Computed values

With r²SCAN, we obtain for Ba3PdIn2 (space group Pnma) a density of 5.35 g/cc, an energy above the convex hull of competing phases of 61 meV per atom, an E_coh of 3.02 eV atom⁻¹ and a DOS(EF) of 0.81 per eV per atom.